First-principles data

non-crystalline InGaZnO4, O atom (bonded to 1 In, 2 Ga and 1 Zn; 3.37 Å from the defect) at interstitial H (charge -1; as a hydroxyl; nearest metals Zn at 2.4 Å, In at 2.6 Å, In at 2.6 Å, Zn at 2.8 Å and In at 3.2 Å); LAK on r²SCAN geometries (remark: such values missed their lab check; a learned potential made the glass; it may ionize in a larger cell; metals trap two of the electrons, and in HSE06 such forms are almost never as stable as charge +1; includes a lasting rearrangement of the glass); ¹⁷O quadrupolar coupling constant C_Q 3.61 MHz